compound, case, functional, remark, result
V_O–NH complex near the o-Hf₀.₅Zr₀.₅O₂(100)/a-SiO₂ interface, located 0.3 Å inside the orthorhombic Hf₀.₅Zr₀.₅O₂ layer from interface 1, HSE06 hybrid DFT, one site in one model; the passivant doesn't stay bonded at the defect; includes a wider rearrangement of the stack; its depth differs with its charge; this method missed its lab check, ε(+6/+5) − E_VBM (orthorhombic Hf₀.₅Zr₀.₅O₂) 0.50 eV
O vacancy near the o-Hf₀.₅Zr₀.₅O₂(100)/a-Al₂O₃ interface, "o-Hf₀.₅Zr₀.₅O₂, 2.1 Å from interface 2, 1×Hf + 2×Zr coordination", r2SCAN meta-GGA, one site in one model; a metastable level in HSE06; the same calculation in HSE06 missed its lab check, ε(0/-1) − E_VBM (orthorhombic Hf₀.₅Zr₀.₅O₂) 4.28 eV; ε(-1/-2) − E_VBM (orthorhombic Hf₀.₅Zr₀.₅O₂) 4.26 eV